First-principles data

Calculations on La5Sn2Bi [I4/mcm] with r²SCAN yield an electron occupation of the 5d subshell per lanthanum atom of 2.1, a centroid of the occupied La 5d PDOS (E_F = 0) of -1.48 eV, an electron occupation of the 4f subshell per lanthanum atom of 0.1, a centroid of the occupied La 4f PDOS (E_F = 0) of -1.18 eV, an electron occupation of the 5s subshell per tin atom of 1.3 and a centroid of the occupied Sn 5s PDOS (E_F = 0) of -7.03 eV.